Computed values

1. Sc2SeTe2 (space group P-6m2), neutral Sc vacancy (3-fold site), 35-atom cell: LDA (remark: doubtful) electronic DOS in a window of about ±0.4 eV centered on the Fermi energy 0.124 states/eV per atom
2. fcc Pt, substitutional copper dopant (Cu_Pt), 1 in 27: PBE electronic DOS in a window of about ±0.4 eV centered on the Fermi energy 1.465 states/eV per atom